- FeNiP in #189: DFT-r2SCAN formation energy -0.42 eV per atom